Simulation summary

A Ga atom (bonded to 4 O; 3.86 Å from the defect) (the higher in shift of 2 such) at an O vacancy with one H 3.0 Å away (charge -1; as H on metal; the missing O was bonded to 1 In and 2 Zn; the metals nearest to the vacant site are In at 1.5 Å, Zn at 1.7 Å, Zn at 2.6 Å, Ga at 3.1 Å and Zn at 3.1 Å) in amorphous mixed oxide of indium, gallium and zinc in the atomic proportions 1:1:4 was studied in r²SCAN (remark: not checked against measurements; a learned potential made the glass; metals trap two of the electrons, and in HSE06 such forms are almost never as stable as charge +1; without the cell's charged background, about 0.2 eV higher per unit of positive charge; with the core hole its sign may differ), where its initial-state ΔBE(Ga 1s) vs. the Ga mean in the defect-free film equals 0.42 eV and its initial-state contribution to the Ga 1s binding energy shift, referenced to the same atom with no defect present equals -0.03 eV.
Within RPBE, an O vacancy near the interface of SiO2 on Si(110) (5.0 Å into the amorphous SiO2 from interface 1, total charge 0, reaction: Si-Si + a free H atom → Si• + H-Si, or a bridge of H) (remark: one path at one site in one model; not checked against measurements) is found to have an EIS relative to neutral site + free H atom of 0.28 eV, an ETS relative to the isolated neutral site and a free H atom of 0.92 eV and a final-state energy relative to the neutral site and a free H atom of -1.11 eV.
Within HISS, the (In_Zn + V_O) complex in ZnO (total magnetic moment 0 μB for q = +3 and 1 μB for q = +2, metastable configuration at q = +2) (remark: one charge is never the lowest (negative U); the pair isn't bound at some charges; one vibration describes it poorly; such barriers missed their lab check, and real ones can be far lower) is found to have a classical hole-capture energy barrier from the crossing of the configuration-coordinate curves, initial charge +2 of 0.00 eV.
the reaction Ru(acac)2(CO)* → Ru(acac)(CO)* + acac* on Ru(10-15) (acac: acetylacetonate) was studied in harmonic transition-state theory on r2SCAN+rVV10//rev-vdW-DF2 (remark: the same calculation in rev-vdW-DF2 missed its lab check on barriers; the barrier may be too low, as DFT didn't follow the whole path), where its log10 of the rate constant of the forward reaction in s⁻¹ at 200 °C equals 8.2 and its log10 of the reverse rate coefficient in s⁻¹ per surface site at 300 °C, for unit coverages of the reacting species equals 1.0.
Within rev-vdW-DF2, the band of the Hf-O stretch of O bonded to Hf and three La (mixed with the La-O stretch of O bonded to Hf and three La; Hf-O stretch of O bonded to Hf and two La; one mode per cell) at the reacting site after the step HfCl4 → HfCl3* + Cl* on bare hexagonal La2O3(0001) (A_cell = 1.2 nm²) (remark: not checked against measurements; other bonds also changed, which the equation doesn't show; the product may have lower forms) is found to have an IR intensity per cell with the field normal to the surface of 24 km/mol.
Within ωB97M-V//r2SCAN+rVV10, the reaction Cl* + H* → HCl(g) (recombinative desorption) at two bonded surface atoms (Ga-Cl and N-H) on otherwise unpassivated GaN(11-20) surface (lateral cell area of 1.14 nm²) (remark: not checked against measurements; other bonds change too) is found to have a ΔE_rxn (separated products) of 2.45 eV, a ΔE_rxn (adsorbed products, before desorption) of 2.00 eV and an energy of desorption of the gaseous product of 0.45 eV.
O_i near the a-Al2O3/a-InGaZnO4 interface (4.1 Å into the amorphous InGaZnO4 from interface 2, bonded to 1 Ga + 1 O + 1 Zn at charge 0, bonded to 1 Al + 2 In + 1 Zn at charge -2) was studied in HSE (remark: one site in one model; shallow levels aren't counted; includes a wider rearrangement of the stack; its depth differs with its charge), where its energetically favored charge state with the Fermi level at the top of the valence band of amorphous InGaZnO4 equals 0.00 e and its equilibrium charge state at EF = EC in a-InGaZnO4 equals -2 e.
A surface N atom (bonded to 5 Ti, and to W of the adsorbate; level with the adsorbate-free surface's top heavy atom) beside the adsorbed product of the step WCl5 → WCl4* + Cl* on bare TiN(100) (coverage 0.86 per nm²) was studied in r2SCAN ΔSCF on r2SCAN+rVV10 geometries (remark: its lab check passed, but had no case like this; may be in another magnetic state; the product may have lower forms), where its BE(N 1s) relative to the Fermi edge with single-line experimental calibration equals 398.00 eV, its ΔEB(N 1s) relative to the substrate line equals 0.78 eV, its initial-state contribution to the N 1s core-level shift relative to the substrate peak equals 0.76 eV and its core-hole screening contribution to the N 1s BE shift relative to the substrate signal equals 0.02 eV.
a near-interface H interstitial at Al2O3 on Al0.25Ga0.75N(0001) (5.0 Å into the Al0.25Ga0.75N from interface 2, the N face, (000-1), of Al0.25Ga0.75N against Al2O3, bonded to 1 N at charge +1, bonded to 2 Al + 1 Ga at charge -1) was studied in TASK (remark: one site in one model; a metastable level in HSE06; the same calculation in HSE06 missed its lab check), where its E(0/-1) − EV, with EV of Al0.25Ga0.75N equals 1.37 eV.
A Zn atom (bonded to 4 O; 2.57 Å from the defect) at an O vacancy holding two H (charge +2; as one H on metal and a hydroxyl; the missing O was bonded to 2 In, 1 Ga and 1 Zn; nearest metals In at 2.2 Å, Zn at 2.2 Å, In at 2.3 Å, Ga at 2.3 Å and In at 3.4 Å) in amorphous mixed oxide of indium, gallium and zinc in the atomic proportions 5:1:3 was studied in HSE06 on r2SCAN geometries (remark: such values missed their lab check; a learned potential made the glass), where its zinc-67 quadrupolar coupling C_Q equals -14.5 MHz.
The band of the wag of CH2 bonded to C and N (mixed with the umbrella of CH3 bonded to C; 2 modes per cell) at the reacting site before the step O-H* + (O)2Hf(NEtMe)2* → (O)3Hf(NEtMe)* + HNEtMe (earlier: Hf(NEtMe)4 binds at O-H and loses NEtMe as HNEtMe, then the grafted group loses NEtMe as HNEtMe to another O-H) on amorphous SiO2 surface with 4.1 OH groups per nm² (A_cell = 1.5 nm²) was studied in GGA-PBEsol (remark: not checked against measurements; one small patch, and a learned potential made the glass), where its IR intensity per cell with the field normal to the surface equals 3.3 km/mol.
wurtzite AlN with Mg on 8.33% of the cation sites and Hf on 8.33% of the cation sites ((0001) film at -2% biaxial strain, one quasi-random Al40Mg4Hf4N48 cell, uniform polarization reversal through the layered hexagonal structure) was studied in DFT-LDA (remark: not checked against measurements), where its polarization reversal barrier equals 450.3 meV per formula unit, its energy of the switched state relative to the initial state, with the dopant sites unchanged equals 6.2 meV per formula unit and its switched charge density along c divided by two (Ps) equals 136.6 μC cm⁻².
Within HSE06 on r2SCAN geometries, an H atom (neighbours Ga at 1.67 Å (which has 3 O), Ga at 1.85 Å (3 O); nearest O at 2.69 and 2.70 Å) at an O vacancy holding one H (charge +1; as H on metal; the missing O was bonded to 2 Ga and 1 Zn; nearest metals Ga at 1.8 Å, Ga at 1.9 Å, Zn at 2.2 Å, Ga at 2.9 Å and Zn at 3.4 Å) in amorphous In-Ga-Zn oxide (In:Ga:Zn = 1:3:2) (remark: such values missed their lab check, which had only other elements; a learned potential made the glass) is found to have a ²H quadrupole coupling constant C_Q of 0.077 MHz and an EFG asymmetry parameter η of 0.16.
Within HSE, Se on Si's site next to Sn on Si's site in diamond cubic Si (space group Fd-3m) (charge +1, spin 1/2, about C3v symmetry, nucleus: Si with 4 Si at 2.36 Å, 5.81 Å from the atom with the most spin, mean of 6 alike) (remark: probably depends on the cell's size) is found to have a Voronoi spin population of the atom of 0.007 electrons, a l = 0 projected spin population in the atom's PAW sphere of 0.002 electrons and a site-projected net spin of p character (PAW sphere) of 0.002 electrons.
Within HSE06 on r2SCAN geometries, an In atom (bonded to 5 O at 2.04 to 2.44 Å) in amorphous mixed oxide of indium, gallium and zinc in the atomic proportions 1:4:1 (no defects, quench #6) (remark: such values missed their lab check, which had only other elements; a learned potential made the glass) is found to have an indium-115 quadrupolar coupling C_Q of -298 MHz.
Within r2SCAN with a full core hole, an O atom (neighbours Ga at 1.83 Å (which has 4 O), Zn at 1.99 Å (4 O), In at 2.04 Å (5 O)) in low-density a-InGaZnO4 model with ρ = 5.24 g·cm⁻³ (sample from quench run 7, no defects, structurally rearranged to lower energy, line broadening of 1 eV, absolute energy scale set by the measured peak of ZnO) (remark: such values missed their lab check; a learned potential made the glass) is found to have a photon energy at which the O K-edge absorption cross section first reaches 0.25 Mb of 531.45 eV, a spectral centroid Ec of the oxygen K-edge absorption in the range 528 to 548 eV of 538.49 eV, an O K-edge XANES peak energy (peak 1 of 3) of 534.3 eV, an O K-edge XAS peak position (peak 2 of 3) of 537.8 eV and an E_peak (O K-edge absorption, peak 3 of 3) of 540.9 eV.